Calculated properties

compound & system & method & remark & result \\
\hline
amorphous HfO₂ with 6.7×10¹⁴ OH/cm² & reaction [C4H9S]* + ZnEt2 → Et* + [C4H9S]ZnEt (ZnEt2 = diethylzinc) at a full inhibitor layer of butanethiol (bound by BuSH + OH* → C4H9S* + H2O; 3.3 per nm²), less one molecule per cell,, A = 1.19 nm² per cell & r²SCAN+rVV10 & not checked against measurements; one patch of a glass that a learned potential made & transition-state energy referenced to the reactants at infinite separation 0.17 eV; surface reaction barrier starting from the adsorbed state 0.93 eV; reaction energy to the adsorbed products, relative to the separated reactants 0.10 eV; ΔEr for non-interacting reactants going to non-interacting products 1.86 eV \\
TiN(100) (clean surface) & reaction [C4H9S]* + Si2Cl6 → Cl* + [C4H9S]Si(SiCl3)Cl2 at a full inhibitor layer of butanethiol (bound by BuSH → C4H9S* + ½ H2; 5.6 per nm²), A = 1.78 nm² per cell & rev-vdW-DF2//r²SCAN+rVV10 & not checked against measurements; the reference layer relaxed to a lower form; the top may be a constrained point on the way into the layer & transition-state energy referenced to the reactants at infinite separation 3.26 eV \\
bare Mo(110) & reaction C8H17S* + H2 → OctSH + H* at a full inhibitor layer of 1-octanethiol (bound by OctSH → C8H17S* + ½ H2; 5.9 per nm²), 1.54 nm² cell & RPBE//r²SCAN+rVV10 & r2SCAN+rVV10 missed its lab check on layers' densities and losses; a higher saddle may lie on the way & transition-state energy referenced to the reactants at infinite separation 1.15 eV; largest Ea from a path minimum 1.76 eV \\
hydroxylated wurtzite ZnO(0001) (5.6 bridging OH/nm²) & reaction [C4H9S]* + HfCl4 → Cl* + [C4H9S]HfCl3* at a full inhibitor layer of butanethiol (bound by BuSH + OH* → C4H9S* + H2O; 5.5 per nm²), A = 1.44 nm² per cell & optB88-vdW//r²SCAN+rVV10 & not checked against measurements; the polar slab has an unscreened field; the top may be a constrained point on the way into the layer; the top of the way in, as none of the reaction's own was located & transition-state energy referenced to the reactants at infinite separation 1.97 eV \\
bare copper(111) & reaction HfCl4 → HfCl3* + Cl* at a full inhibitor layer of octylphosphonic acid (bound by OctPO3H2 → PC8H18O3* + ½ H2; 5.4 per nm²), less one molecule per cell,, A = 1.48 nm² per cell & r²SCAN+rVV10 & not checked against measurements; from a constrained structure, not a true saddle; the inhibitors move aside, over an unknown barrier; the reference layer relaxed to a lower form; the top may be a constrained point on the way into the layer & transition-state energy referenced to the reactants at infinite separation 1.02 eV; change in transition-state energy on inhibition, inhibited minus uninhibited, most favourable site on each surface 2.14 eV \\
clean c-TaN(100), distorted & reaction HfCl4 → HfCl4* (between the inhibitors) at a full inhibitor layer of 3-hexyne (bound by hexyne → C6H9* + ½ H2; 3.2 per nm²), less one molecule per cell,, A = 1.54 nm² per cell & optB88-vdW//r²SCAN+rVV10 & not checked against measurements; its electronic state is in doubt; the ideal slab's distortion is peculiar to this cell; the top may be a constrained point on the way into the layer & transition-state energy referenced to the reactants at infinite separation -0.41 eV; surface reaction barrier starting from the adsorbed state 0.74 eV \\
amorphous WO₃ with an OH density of 4.1 nm⁻², as a model of native W oxide & reaction O-H* + Mo(PhEt)2 → O-Mo(PhEt)(PhEt·H)* (Mo(PhEt)2 = bis(ethylbenzene)molybdenum), A = 1.46 nm² per cell & r²SCAN+rVV10 & this method missed its lab check on barriers; a lower path may exist; a spin crossing wasn't calculated; one patch of a glass that a learned potential made; the path was followed in a higher electronic state & transition-state energy referenced to the reactants at infinite separation -0.63 eV \\
amorphous RuO₂ film on Ru(0001) bearing 3.8 OH/nm² (model of the native oxide on Ru) & reaction AlMe2(OiPr) → AlMe(OiPr)* + Me* (AlMe2(OiPr) = isopropoxodimethylaluminium), A = 1.57 nm² per cell & r²SCAN+rVV10 & this method missed its lab check on barriers; a higher saddle may lie on the way; a structure isn't fully relaxed; one patch of a glass that a learned potential made; the reference surface relaxed to a lower form & transition-state energy referenced to the reactants at infinite separation -2.86 eV \\
hydroxylated h-La₂O₃(0001) with 10.0 OH nm⁻² & reaction [C4H9S]* + HfCl4 → Cl* + [C4H9S]HfCl3 at a full inhibitor layer of butanethiol (bound by BuSH + OH* → C4H9S* + H2O; 5.8 per nm²), less one molecule per cell,, A = 1.20 nm² per cell & rev-vdW-DF2//r²SCAN+rVV10 & not checked against measurements; from a constrained structure, not a true saddle; other bonds change too; the slab has a lower form; the surface has many forms, and lower ones may exist; the true top may be higher & transition-state energy referenced to the reactants at infinite separation 0.48 eV; surface reaction barrier starting from the adsorbed state 0.97 eV \\
bare tungsten(110) & reaction SiH2(NEt2)2 → SiH(NEt2)2* + H* (SiH2(NEt2)2 = bis(diethylamino)silane) at a full inhibitor layer of aniline (bound by aniline → C6H6N* + ½ H2; 2.7 per nm²), less one molecule per cell,, A = 1.48 nm² per cell & r²SCAN+rVV10 & not checked against measurements; an unconfirmed saddle & transition-state energy referenced to the reactants at infinite separation -2.66 eV; change in transition-state energy on inhibition, inhibited minus uninhibited, most favourable site on each surface 1.29 eV \\
amorphous Al2O3 with 7.2 OH per nm² & reaction [C2H3O2]* + MoO2(acac)2 → acac* + [C2H3O2]MoO2(acac)* (MoO2(acac)2 = bis(acetylacetonato)dioxomolybdenum) at a full inhibitor layer of acetic acid (bound by AcOH + OH* → C2H3O2* + H2O; 5.4 per nm²), less one molecule per cell,, 1.11 nm² cell & rev-vdW-DF2//r²SCAN+rVV10 & not checked against measurements; from a constrained structure, not a true saddle; one patch of a glass that a learned potential made; the reference layer relaxed to a lower form; the slab has a lower form & transition-state energy referenced to the reactants at infinite separation 1.48 eV; surface reaction barrier starting from the adsorbed state 2.36 eV \\
β-Si3N4(0001) with 6.0 OH and 6.0 NH per nm², carrying the product of O-H* + Ru(EtCp)(dmpd) → O-Ru(EtCp)* + Hdmpd & reaction Ru(EtCp)* + H2 → RuH* + EtCpH, A = 1.50 nm² per cell & optB88-vdW//r²SCAN+rVV10 & not checked against measurements; a lower path may exist; the reference surface relaxed to a lower form; the slab has a lower form & transition-state energy referenced to the reactants at infinite separation 0.91 eV \\